- tetragonal MgTa2Sn in P4/mmm, tetragonal: SCAN N(E) within ~0.2 eV of E_F 0.392 states/eV per atom, average v_F 4.772 10⁵ m/s
- tetragonal MgZnSn2As4 in I-4, tetragonal: r²SCAN conduction-band effective mass 0.05 m₀